Simulation summary

SnZn3K2P4 [Cm] by r2SCAN => number of electrons in occupied 5p states per Sn atom 2.3, number of electrons in occupied 3p states per P atom 4.4, occupied P 3p band center relative to the valence band maximum -2.61 eV
Gd2O2Te [I4/mmm] by r2SCAN => number of electrons in occupied 5d states per Gd atom 1.4, occupied Gd 5d band center relative to the valence band maximum -3.90 eV, number of electrons in occupied 4f states per Gd atom 7.1, occupied Gd 4f band center relative to the valence band maximum -4.50 eV, number of electrons in occupied 2p states per O atom 4.8, occupied O 2p band center relative to the valence band maximum -3.93 eV
GaFe2Ti3 [P4/mmm] by r2SCAN => number of electrons in occupied 4p states per Ga atom 2.6, centroid of the occupied Ga 4p PDOS (E_F = 0) -3.12 eV
ThRu4P12 [Im-3] by r2SCAN => number of electrons in occupied 3p states per P atom 3.3, occupied P 3p band center relative to the valence band maximum -4.73 eV
ZrRhCa2O6 [P2_1/c] by r2SCAN => number of electrons in occupied 4d states per Rh atom 6.9, occupied Rh 4d band center relative to the valence band maximum -3.46 eV, number of electrons in occupied 4d states per Zr atom 1.9, occupied Zr 4d band center relative to the valence band maximum -4.17 eV, number of electrons in occupied 2p states per O atom 5.0, occupied O 2p band center relative to the valence band maximum -3.31 eV
Cs2Nb4O11 [Imma] by r2SCAN => number of electrons in occupied 5p states per Cs atom 6.0, occupied Cs 5p band center relative to the valence band maximum -6.39 eV, number of electrons in occupied 4d states per Nb atom 2.5, occupied Nb 4d band center relative to the valence band maximum -3.31 eV, number of electrons in occupied 2p states per O atom 4.9, occupied O 2p band center relative to the valence band maximum -1.98 eV
Ni2CaAsP [I4mm] by r2SCAN => number of electrons in occupied 3p states per P atom 4.0, centroid of the occupied P 3p PDOS (E_F = 0) -4.74 eV
MoSCl [F-43m] by r2SCAN => number of electrons in occupied 4d states per Mo atom 5.1, occupied Mo 4d band center relative to the valence band maximum -2.80 eV, number of electrons in occupied 3p states per S atom 4.2, occupied S 3p band center relative to the valence band maximum -3.84 eV, number of electrons in occupied 3p states per Cl atom 5.4, occupied Cl 3p band center relative to the valence band maximum -4.43 eV
PtPd2Ca [R-3m] by r2SCAN => number of electrons in occupied 4d states per Pd atom 9.4, centroid of the occupied Pd 4d PDOS (E_F = 0) -2.86 eV, number of electrons in occupied 5d states per Pt atom 9.2, centroid of the occupied Pt 5d PDOS (E_F = 0) -2.71 eV
Pb2RbCs2I7 [I4/mmm] by r²SCAN+rVV10 => number of electrons in occupied 6p states per Pb atom 1.7, number of electrons in occupied 5p states per I atom 5.5, occupied I 5p band center relative to the valence band maximum -1.64 eV
GaLa3Br3 [Pm-3m] by r²SCAN+rVV10 => number of electrons in occupied 5d states per La atom 2.0, centroid of the occupied La 5d PDOS (E_F = 0) -2.73 eV, number of electrons in occupied 4f states per La atom 0.1, centroid of the occupied La 4f PDOS (E_F = 0) -2.61 eV, number of electrons in occupied 4s states per Ga atom 1.2, centroid of the occupied Ga 4s PDOS (E_F = 0) -5.84 eV
RbNa3Ag2Sb2 [Pm] by r²SCAN+rVV10 => number of electrons in occupied 4p states per Rb atom 6.0, occupied Rb 4p band center relative to the valence band maximum -11.52 eV, number of electrons in occupied 4d states per Ag atom 9.9, occupied Ag 4d band center relative to the valence band maximum -4.17 eV, number of electrons in occupied 5s states per Sb atom 1.7, occupied Sb 5s band center relative to the valence band maximum -8.36 eV
Zr4C2SbP [P-6m2] by r2SCAN => number of electrons in occupied 4d states per Zr atom 2.9, number of electrons in occupied 2p states per C atom 3.3, centroid of the occupied C 2p PDOS (E_F = 0) -3.17 eV, number of electrons in occupied 5s states per Sb atom 1.6, centroid of the occupied Sb 5s PDOS (E_F = 0) -10.01 eV, number of electrons in occupied 5p states per Sb atom 3.5
C30H44N2O4 [P-1] by r²SCAN+rVV10 => number of electrons in occupied 2p states per C atom 2.9, occupied C 2p band center relative to the valence band maximum -5.25 eV, number of electrons in occupied 1s states per H atom 0.7, occupied H 1s band center relative to the valence band maximum -5.56 eV, number of electrons in occupied 2p states per O atom 4.4, occupied O 2p band center relative to the valence band maximum -5.10 eV
PuCu2Ra2Se5 [C2/m] by r²SCAN+rVV10 => number of electrons in occupied 3d states per Cu atom 9.7, occupied Cu 3d band center relative to the valence band maximum -2.05 eV, number of electrons in occupied 6d states per Pu atom 2.4, number of electrons in occupied 5f states per Pu atom 5.2, occupied Pu 5f band center relative to the valence band maximum -1.49 eV, number of electrons in occupied 4p states per Se atom 4.9
Ta2Ce5O12 [C2/m] by r²SCAN+U => number of electrons in occupied 2p states per O atom 4.8, occupied O 2p band center relative to the valence band maximum -4.82 eV
SrMgIrZn [R3m] by r2SCAN => number of electrons in occupied 5d states per Ir atom 8.8, centroid of the occupied Ir 5d PDOS (E_F = 0) -2.05 eV, number of electrons in occupied 3d states per Zn atom 10, centroid of the occupied Zn 3d PDOS (E_F = 0) -7.22 eV
Ba5SrIn3 [P63/mcm] by r2SCAN => number of electrons in occupied 5p states per Ba atom 6.0, centroid of the occupied Ba 5p PDOS (E_F = 0) -14.12 eV, number of electrons in occupied 5s states per In atom 1.7, centroid of the occupied In 5s PDOS (E_F = 0) -4.71 eV, number of electrons in occupied 5p states per In atom 3.4, centroid of the occupied In 5p PDOS (E_F = 0) -0.61 eV
Au3MnTe4 [P-43m] by r²SCAN+rVV10 => number of electrons in occupied 3d states per Mn atom 5.4, centroid of the occupied Mn 3d PDOS (E_F = 0) -3.26 eV, number of electrons in occupied 5d states per Au atom 9.6, centroid of the occupied Au 5d PDOS (E_F = 0) -4.61 eV, number of electrons in occupied 5s states per Te atom 1.9, centroid of the occupied Te 5s PDOS (E_F = 0) -11.43 eV
Zn2Au5 [Ibam] by r2SCAN => number of electrons in occupied 5d states per Au atom 9.8, centroid of the occupied Au 5d PDOS (E_F = 0) -4.65 eV, number of electrons in occupied 3d states per Zn atom 10, centroid of the occupied Zn 3d PDOS (E_F = 0) -7.74 eV
ordered FeAs0.5P1.5 [Pm] by r2SCAN => number of electrons in occupied 3d states per Fe atom 7.0, occupied Fe 3d band center relative to the valence band maximum -1.65 eV, number of electrons in occupied 4s states per As atom 1.6, occupied As 4s band center relative to the valence band maximum -10.95 eV, number of electrons in occupied 4p states per As atom 3.4, occupied As 4p band center relative to the valence band maximum -3.81 eV
V7P6O24 [P-1] by r²SCAN+U => number of electrons in occupied 3d states per V atom 3.2, occupied V 3d band center relative to the valence band maximum -2.33 eV, number of electrons in occupied 3p states per P atom 1.0, occupied P 3p band center relative to the valence band maximum -7.98 eV, number of electrons in occupied 2p states per O atom 5.0, occupied O 2p band center relative to the valence band maximum -5.74 eV
Sn4CdRb3 [Pmmn] by r2SCAN => number of electrons in occupied 4p states per Rb atom 6.0, centroid of the occupied Rb 4p PDOS (E_F = 0) -13.25 eV, number of electrons in occupied 4d states per Cd atom 10, centroid of the occupied Cd 4d PDOS (E_F = 0) -9.66 eV, number of electrons in occupied 5s states per Sn atom 1.7, centroid of the occupied Sn 5s PDOS (E_F = 0) -7.26 eV
ordered K0.625Na0.375Br [R-3m] by r²SCAN+rVV10 => number of electrons in occupied 3p states per K atom 6.0, occupied K 3p band center relative to the valence band maximum -11.46 eV, number of electrons in occupied 4p states per Br atom 5.8, occupied Br 4p band center relative to the valence band maximum -0.63 eV